Calculations on a Ta_B center in c-boron nitride (defects of charge +2, ignoring scattering from mobile carriers) with PBEsol (partly with r2SCAN force constants) + T-matrix and Boltzmann transport (remark: the same calculation in r2SCAN missed its lab check on dopants that give free carriers; the defect's scattering is probably a little low; from a small supercell, whose images affect the defect strongly) yield a threshold defect concentration (10% decrease in lattice thermal conductivity κ_lat, 300 K) of 2.3e+18 cm^-3 and a threshold defect concentration (50% decrease in lattice thermal conductivity κ_lat, 300 K) of 3.3e+19 cm^-3.
With HSE06 (partly with r2SCAN force constants) + T-matrix and Boltzmann transport, we obtain for Zr on Si's site in β-Si3N4 [P63/m] (neutral, averaged over directions) (remark: the same calculation in r2SCAN missed its lab check; may not be converged in the phonon mesh; this method makes the pure crystal's conductivity far too high; a defect's relative effect may be much too large) a threshold defect concentration (10% decrease in lattice thermal conductivity κ_lat, 300 K) of 2.2e+18 cm^-3 and a threshold defect concentration (50% decrease in lattice thermal conductivity κ_lat, 300 K) of 3.6e+19 cm^-3.
Calculations on a C_O center in rock-salt magnesium oxide (uncharged, 2 unpaired e⁻) with r2SCAN + T-matrix and Boltzmann transport (remark: this method missed its lab check; leaves out scattering by the defect's spin or reorientation; the change in the bonds probably reaches beyond the atoms calculated) yield a threshold defect concentration (10% decrease in lattice thermal conductivity κ_lat, 300 K) of 5.2e+19 cm^-3 and a threshold defect concentration (50% decrease in lattice thermal conductivity κ_lat, 300 K) of 7.8e+20 cm^-3.
With PBEsol (partly with r2SCAN force constants) + T-matrix and Boltzmann transport, we obtain for a Mg_i center in wurtzite aluminum nitride (+2 charge state, excluding phonon scattering by free carriers, isotropic average) (remark: the same calculation in r2SCAN missed its lab check on dopants that give free carriers; the defect's scattering is probably a little low) a threshold defect concentration (10% decrease in lattice thermal conductivity κ_lat, 300 K) of 7.5e+18 cm^-3 and a threshold defect concentration (50% decrease in lattice thermal conductivity κ_lat, 300 K) of 1.1e+20 cm^-3.
Calculations on a Cr_Si center in zinc-blende Ge0.5Si0.5 (ordered configuration, charge state 0, spin S = 2/2) with HSE06 (partly with r2SCAN force constants) + T-matrix and Boltzmann transport (remark: the same calculation in r2SCAN missed its lab check; leaves out scattering by the defect's spin or reorientation; from a small supercell, whose images affect the defect strongly; the real, disordered material conducts heat much less well) yield a threshold defect concentration (10% decrease in lattice thermal conductivity κ_lat, 300 K) of 1.6e+18 cm^-3 and a threshold defect concentration (50% decrease in lattice thermal conductivity κ_lat, 300 K) of 3.7e+19 cm^-3.
With r2SCAN + T-matrix and Boltzmann transport, we obtain for a Zn_i center in diamond (carbon) (q = -1, 1 unpaired spin, without phonon-carrier scattering) (remark: this method missed its lab check on dopants that give free carriers; leaves out scattering by the defect's spin or reorientation) a threshold defect concentration (10% decrease in lattice thermal conductivity κ_lat, 300 K) of 1e+18 cm^-3 and a threshold defect concentration (50% decrease in lattice thermal conductivity κ_lat, 300 K) of 1.5e+19 cm^-3.
Calculations on Sr on Ga's site in zinc-blende GaAs [F-43m] (charge -1, Sr relaxed off the site, no free-carrier scattering) with PBEsol (partly with r2SCAN force constants) + T-matrix and Boltzmann transport (remark: the same calculation in r2SCAN missed its lab check on dopants that give free carriers; the defect's scattering is probably a little low; from a small supercell, whose images affect the defect strongly; rough, as an atom is too loosely held to be harmonic) yield a threshold defect concentration (10% decrease in lattice thermal conductivity κ_lat, 300 K) of 1.9e+18 cm^-3 and a threshold defect concentration (50% decrease in lattice thermal conductivity κ_lat, 300 K) of 4.3e+19 cm^-3.
Calculations on Si on Sn's site in rutile SnO2 [P42/mnm] (neutral, averaged over directions) with PBEsol (partly with r2SCAN force constants) + T-matrix and Boltzmann transport (remark: the same calculation in r2SCAN missed its lab check) yield a threshold defect concentration (10% decrease in lattice thermal conductivity κ_lat, 300 K) of 4.6e+19 cm^-3 and a threshold defect concentration (50% decrease in lattice thermal conductivity κ_lat, 300 K) of 7e+20 cm^-3.
With HSE06 (partly with r2SCAN force constants) + T-matrix and Boltzmann transport, we obtain for a Bi_Si center in diamond cubic silicon [Fd-3m] (defects of charge +1, ignoring scattering from mobile carriers) (remark: the same calculation in r2SCAN missed its lab check on dopants that give free carriers; from a small supercell, whose images affect the defect strongly) a threshold defect concentration (10% decrease in lattice thermal conductivity κ_lat, 300 K) of 1.3e+18 cm^-3 and a threshold defect concentration (50% decrease in lattice thermal conductivity κ_lat, 300 K) of 4.2e+19 cm^-3.
Calculations on a F_O center in monoclinic hafnium oxide (defect of charge -1 on a 3-coordinated O site, orientation average, excluding phonon scattering by free carriers) with HSE06 (partly with r2SCAN force constants) + T-matrix and Boltzmann transport (remark: the same calculation in r2SCAN missed its lab check on dopants that give free carriers; the defect's scattering is probably a little low; the change in the bonds probably reaches beyond the atoms calculated; the host's anharmonic force constants fit less well than usual) yield a threshold defect concentration (10% decrease in lattice thermal conductivity κ_lat, 300 K) of 8.3e+19 cm^-3.
Calculations on In on Al's site in alpha-Al2O3 [R-3c] (charge -2, In relaxed off the site, no free-carrier scattering, averaged over directions) with PBEsol (partly with r2SCAN force constants) + T-matrix and Boltzmann transport (remark: the same calculation in r2SCAN missed its lab check on dopants that give free carriers; the defect's scattering is probably a little low; may not be converged in the phonon mesh) yield a threshold defect concentration (10% decrease in lattice thermal conductivity κ_lat, 300 K) of 1.4e+19 cm^-3 and a threshold defect concentration (50% decrease in lattice thermal conductivity κ_lat, 300 K) of 2.3e+20 cm^-3.
With r2SCAN + T-matrix and Boltzmann transport, we obtain for a Cu_i center in zinc-blende boron phosphide (defects of charge +1, ignoring scattering from mobile carriers) (remark: this method missed its lab check on dopants that give free carriers) a threshold defect concentration (10% decrease in lattice thermal conductivity κ_lat, 300 K) of 1.7e+18 cm^-3 and a threshold defect concentration (50% decrease in lattice thermal conductivity κ_lat, 300 K) of 5.4e+19 cm^-3.
With HSE06 (partly with r2SCAN force constants) + T-matrix and Boltzmann transport, we obtain for an O_As center in zinc-blende aluminum arsenide (charge state -1, off-center O, free-carrier scattering neglected) (remark: the same calculation in r2SCAN missed its lab check on dopants that give free carriers; the defect's scattering is probably a little low) a threshold defect concentration (10% decrease in lattice thermal conductivity κ_lat, 300 K) of 2.6e+18 cm^-3 and a threshold defect concentration (50% decrease in lattice thermal conductivity κ_lat, 300 K) of 3.2e+19 cm^-3.
Calculations on a B_Sb center in zinc-blende gallium antimonide (defects of charge -2, ignoring scattering from mobile carriers) with r2SCAN + T-matrix and Boltzmann transport (remark: this method missed its lab check on dopants that give free carriers; the defect's scattering is probably a little low) yield a threshold defect concentration (10% decrease in lattice thermal conductivity κ_lat, 300 K) of 1.4e+19 cm^-3 and a threshold defect concentration (50% decrease in lattice thermal conductivity κ_lat, 300 K) of 1.9e+20 cm^-3.
Calculations on an As_Zn center in indium gallium zinc oxide [R3m] (ordered structure, charge state +1, phonon-carrier scattering neglected, directionally averaged) with HSE06 (partly with r2SCAN force constants) + T-matrix and Boltzmann transport (remark: the same calculation in r2SCAN missed its lab check on dopants that give free carriers; the defect's scattering is probably a little low; the real, disordered material conducts heat much less well) yield a threshold defect concentration (10% decrease in lattice thermal conductivity κ_lat, 300 K) of 1.2e+19 cm^-3 and a threshold defect concentration (50% decrease in lattice thermal conductivity κ_lat, 300 K) of 2.7e+20 cm^-3.
Calculations on a Sn_Ga center in wurtzite gallium nitride (+1 charge state, excluding phonon scattering by free carriers, isotropic average) with HSE06 (partly with r2SCAN force constants) + T-matrix and Boltzmann transport (remark: the same calculation in r2SCAN missed its lab check on dopants that give free carriers; the defect's scattering is probably a little low) yield a threshold defect concentration (10% decrease in lattice thermal conductivity κ_lat, 300 K) of 1.9e+19 cm^-3 and a threshold defect concentration (50% decrease in lattice thermal conductivity κ_lat, 300 K) of 2.8e+20 cm^-3.
With HSE06 (partly with r2SCAN force constants) + T-matrix and Boltzmann transport, we obtain for interstitial Al in diamond-cubic Ge [Fd-3m] (charge +1, no free-carrier scattering) (remark: the same calculation in r2SCAN missed its lab check on dopants that give free carriers; from a small supercell, whose images affect the defect strongly) a threshold defect concentration (10% decrease in lattice thermal conductivity κ_lat, 300 K) of 1.6e+19 cm^-3 and a threshold defect concentration (50% decrease in lattice thermal conductivity κ_lat, 300 K) of 3.4e+20 cm^-3.
With r2SCAN + T-matrix and Boltzmann transport, we obtain for Mo on B's site in cubic BAs [F-43m] (charge +1, 2 unpaired electrons, no free-carrier scattering) (remark: this method missed its lab check on dopants that give free carriers; leaves out scattering by the defect's spin or reorientation) a threshold defect concentration (10% decrease in lattice thermal conductivity κ_lat, 300 K) of 3.8e+17 cm^-3 and a threshold defect concentration (50% decrease in lattice thermal conductivity κ_lat, 300 K) of 4.1e+18 cm^-3.
Calculations on vanadium at the zinc position in wurtzite zinc oxide (+3 charge state, excluding phonon scattering by free carriers, isotropic average) with PBEsol (partly with r2SCAN force constants) + T-matrix and Boltzmann transport (remark: the same calculation in r2SCAN missed its lab check on dopants that give free carriers; the defect's scattering is probably a little low) yield a threshold defect concentration (10% decrease in lattice thermal conductivity κ_lat, 300 K) of 8.2e+18 cm^-3 and a threshold defect concentration (50% decrease in lattice thermal conductivity κ_lat, 300 K) of 1.3e+20 cm^-3.
Calculations on a Pd_C center in 4H-silicon carbide (4H polytype, C(h) site, q = +2, no phonon-carrier scattering, directionally averaged) with PBEsol (partly with r2SCAN force constants) + T-matrix and Boltzmann transport (remark: the same calculation in r2SCAN missed its lab check on dopants that give free carriers; the defect's scattering is probably a little low; from a small supercell, whose images affect the defect strongly) yield a threshold defect concentration (10% decrease in lattice thermal conductivity κ_lat, 300 K) of 2.9e+18 cm^-3 and a threshold defect concentration (50% decrease in lattice thermal conductivity κ_lat, 300 K) of 4.7e+19 cm^-3.
Calculations on a Li_i center in zinc-blende indium phosphide [F-43m] (defects of charge +1, ignoring scattering from mobile carriers) with r2SCAN + T-matrix and Boltzmann transport (remark: this method missed its lab check on dopants that give free carriers; the defect's scattering is probably a little low) yield a threshold defect concentration (10% decrease in lattice thermal conductivity κ_lat, 300 K) of 1.7e+19 cm^-3 and a threshold defect concentration (50% decrease in lattice thermal conductivity κ_lat, 300 K) of 2.6e+20 cm^-3.
Calculations on an In_Al center in cubic aluminum phosphide (uncharged) with r2SCAN + T-matrix and Boltzmann transport (remark: this method missed its lab check) yield a threshold defect concentration (10% decrease in lattice thermal conductivity κ_lat, 300 K) of 2.8e+18 cm^-3 and a threshold defect concentration (50% decrease in lattice thermal conductivity κ_lat, 300 K) of 7.2e+19 cm^-3.
With HSE06 (partly with r2SCAN force constants) + T-matrix and Boltzmann transport, we obtain for Ga on Zr's site in monoclinic ZrO2 [P21/c] (charge -1, no free-carrier scattering, averaged over directions) (remark: the same calculation in r2SCAN missed its lab check on dopants that give free carriers; the defect's scattering is probably a little low; the host's anharmonic force constants fit less well than usual) a threshold defect concentration (10% decrease in lattice thermal conductivity κ_lat, 300 K) of 6.5e+19 cm^-3.
With HSE06 (partly with r2SCAN force constants) + T-matrix and Boltzmann transport, we obtain for a Cr_Ga center in monoclinic gallium oxide (octahedral Ga site, neutral, 3 unpaired electrons, averaged over directions) (remark: the same calculation in r2SCAN missed its lab check; leaves out scattering by the defect's spin or reorientation) a threshold defect concentration (10% decrease in lattice thermal conductivity κ_lat, 300 K) of 5.4e+20 cm^-3.
With PBEsol (partly with r2SCAN force constants) + T-matrix and Boltzmann transport, we obtain for a N_As center in ZB indium arsenide (uncharged) (remark: the same calculation in r2SCAN missed its lab check; the host's gap nearly or wholly closes in this functional) a threshold defect concentration (10% decrease in lattice thermal conductivity κ_lat, 300 K) of 2.7e+19 cm^-3 and a threshold defect concentration (50% decrease in lattice thermal conductivity κ_lat, 300 K) of 5.6e+20 cm^-3.